Simulation summary

Q: What does TASK give for Cd₂AgCu₃Ge₂S₄Se₄ in C2, no. 5?
A: The electron effective mass is 0.16 m0.

Q: What does optB88-vdW give for Sb substituting for Ge (site 5 of 6) in Ge6C in C2/m (1 in 24) (remark: doubtful: it includes the strain energy of another functional's geometry)?
A: The energy of substitution is 0.8 eV.